First-principles data

We ran r²SCAN+rVV10 shifted to the HSE06 gap on C10H9N3O2 (P-1) and found that its calculated absorption edge offset above E_g is 0.02 eV, its E_onset (direct absorption, α = 10/μm) is 3.20 eV, its linear absorption coefficient (direct transitions, 589 nm) is 0.00 per μm and its ideal solar cell efficiency η (thickness L = 0.5 μm, direct absorption) is 8.0 %. We ran r2SCAN on Nb2SnC (niobium tin carbide) (C2/m) and found that its unscreened plasma energy of the conduction electrons is 5.37 eV, its unscreened plasma energy (minimum over polarisation directions) is 4.53 eV, its lowest plasmon energy is 17.87 eV, its solar absorptivity of the opaque material is 41 %, its visible transmittance T_vis at a film thickness of 10 nm is 28 % and its width of the photon-energy range with hyperbolic dispersion is 0.00 eV.